Within r2SCAN, Pd3SbO8 [R-3m] is found to have a width of the hyperbolic frequency range of 0.28 eV and an average interband dielectric loss factor ε″ over the 800–2500 nm band of 2.1.

Within r2SCAN, Hf<sub>2</sub>ZrRh [P4/mmm, #123] is found to have a width of the hyperbolic frequency range of 0.00 eV and an average interband dielectric loss factor ε″ over the 800–2500 nm band of 43.

CaAgGa<sub>2</sub> [Cmcm, #63] was studied in r2SCAN, where its width of the hyperbolic frequency range equals 0.00 eV and its average interband dielectric loss factor ε″ over the 800–2500 nm band equals 35.

Within r2SCAN, Ca<sub>2</sub>AuIn<sub>7</sub> [P-4m2, #115] is found to have a width of the hyperbolic frequency range of 0.02 eV and an average interband dielectric loss factor ε″ over the 800–2500 nm band of 31.

Within r2SCAN, Rh5ZnIn4 [P4/mmm] is found to have a width of the hyperbolic frequency range of 0.00 eV and an average interband dielectric loss factor ε″ over the 800–2500 nm band of 23.

Within r2SCAN, Ca<sub>6</sub>O<sub>5</sub>F [C2/m, #12] is found to have a width of the hyperbolic frequency range of 0.00 eV and an average interband dielectric loss factor ε″ over the 800–2500 nm band of 0.36.

AuSn [P2<sub>1</sub>/m, #11] was studied in r2SCAN, where its width of the hyperbolic frequency range equals 0.00 eV and its average interband dielectric loss factor ε″ over the 800–2500 nm band equals 46.

Within r2SCAN, TbB<sub>4</sub> [P4/mbm, #127] is found to have a width of the hyperbolic frequency range of 0.00 eV and an average interband dielectric loss factor ε″ over the 800–2500 nm band of 29.

Within r2SCAN, GaAl4 [R-3m] is found to have a width of the hyperbolic frequency range of 0.00 eV and an average interband dielectric loss factor ε″ over the 800–2500 nm band of 62.

Ba<sub>3</sub>In<sub>8</sub>Bi<sub>3</sub> [Immm, #71] was studied in r²SCAN+rVV10, where its width of the hyperbolic frequency range equals 0.00 eV and its average interband dielectric loss factor ε″ over the 800–2500 nm band equals 49.

Sc<sub>6</sub>GaSe<sub>3</sub>S<sub>2</sub> [C2/m, #12] was studied in r2SCAN, where its width of the hyperbolic frequency range equals 0.00 eV and its average interband dielectric loss factor ε″ over the 800–2500 nm band equals 17.

Within r2SCAN, Pt<sub>2</sub>ZnAl [P4/mmm, #123] is found to have a width of the hyperbolic frequency range of 0.00 eV and an average interband dielectric loss factor ε″ over the 800–2500 nm band of 14.

Within r2SCAN, Mg<sub>2</sub>AgIn<sub>8</sub> [P4/mmm, #123] is found to have a width of the hyperbolic frequency range of 0.00 eV and an average interband dielectric loss factor ε″ over the 800–2500 nm band of 74.

SrLaMg<sub>2</sub> [P4/mmm, #123] was studied in r2SCAN, where its width of the hyperbolic frequency range equals 0.00 eV and its average interband dielectric loss factor ε″ over the 800–2500 nm band equals 33.

AuSn2P [R3m] was studied in r2SCAN, where its width of the hyperbolic frequency range equals 0.00 eV and its average interband dielectric loss factor ε″ over the 800–2500 nm band equals 51.

Mg<sub>8</sub>RuIn<sub>2</sub> [Immm, #71] was studied in r2SCAN, where its width of the hyperbolic frequency range equals 0.00 eV and its average interband dielectric loss factor ε″ over the 800–2500 nm band equals 35.

Within r2SCAN, Sc<sub>11</sub>Ni<sub>4</sub>Al<sub>9</sub> [Cmmm, #65] is found to have a width of the hyperbolic frequency range of 0.00 eV and an average interband dielectric loss factor ε″ over the 800–2500 nm band of 34.

Within r2SCAN, Y<sub>6</sub>Cu<sub>2</sub>Al [Immm, #71] is found to have a width of the hyperbolic frequency range of 0.00 eV and an average interband dielectric loss factor ε″ over the 800–2500 nm band of 40.

FeNiCu [Imm2, #44] was studied in r2SCAN, where its width of the hyperbolic frequency range equals 0.00 eV and its average interband dielectric loss factor ε″ over the 800–2500 nm band equals 18.

Sc<sub>3</sub>Ni<sub>2</sub>Zn [P4/mmm, #123] was studied in r2SCAN, where its width of the hyperbolic frequency range equals 0.00 eV and its average interband dielectric loss factor ε″ over the 800–2500 nm band equals 23.

Ba<sub>2</sub>CuZn<sub>3</sub>Ga<sub>4</sub> [P-4m2, #115] was studied in r2SCAN, where its width of the hyperbolic frequency range equals 0.00 eV and its average interband dielectric loss factor ε″ over the 800–2500 nm band equals 28.

Mg<sub>3</sub>ZnIn<sub>12</sub> [P4/mmm, #123] was studied in r2SCAN, where its width of the hyperbolic frequency range equals 0.00 eV and its average interband dielectric loss factor ε″ over the 800–2500 nm band equals 95.

Sc<sub>2</sub>Cu<sub>3</sub>Ga<sub>4</sub> [Cmce, #64] was studied in r2SCAN, where its width of the hyperbolic frequency range equals 0.00 eV and its average interband dielectric loss factor ε″ over the 800–2500 nm band equals 48.

Within r2SCAN, VMo<sub>5</sub>Rh<sub>6</sub> [Immm, #71] is found to have a width of the hyperbolic frequency range of 0.00 eV and an average interband dielectric loss factor ε″ over the 800–2500 nm band of 38.

SrAgTe<sub>2</sub> [I4/mmm, #139] was studied in r²SCAN+rVV10, where its width of the hyperbolic frequency range equals 1.48 eV and its average interband dielectric loss factor ε″ over the 800–2500 nm band equals 2.8.

Within r2SCAN, CaPd<sub>6</sub>As<sub>4</sub> [P-6m2, #187] is found to have a width of the hyperbolic frequency range of 0.00 eV and an average interband dielectric loss factor ε″ over the 800–2500 nm band of 44.

BaCaPd4In2 [P-6m2] was studied in r2SCAN, where its width of the hyperbolic frequency range equals 0.00 eV and its average interband dielectric loss factor ε″ over the 800–2500 nm band equals 21.

Pr2Cu2Cd [C2/m] was studied in r2SCAN, where its width of the hyperbolic frequency range equals 0.00 eV and its average interband dielectric loss factor ε″ over the 800–2500 nm band equals 42.

Y2RhPt [P4/mmm] was studied in r2SCAN, where its width of the hyperbolic frequency range equals 0.00 eV and its average interband dielectric loss factor ε″ over the 800–2500 nm band equals 22.

AgIn<sub>3</sub>Sn [Fmmm, #69] was studied in r2SCAN, where its width of the hyperbolic frequency range equals 0.00 eV and its average interband dielectric loss factor ε″ over the 800–2500 nm band equals 89.

MnNiCu<sub>2</sub> [P4/mmm, #123] was studied in r2SCAN, where its width of the hyperbolic frequency range equals 0.00 eV and its average interband dielectric loss factor ε″ over the 800–2500 nm band equals 26.

TiCo<sub>2</sub> [P6<sub>3</sub>/mmc, #194] was studied in r2SCAN, where its width of the hyperbolic frequency range equals 0.00 eV and its average interband dielectric loss factor ε″ over the 800–2500 nm band equals 61.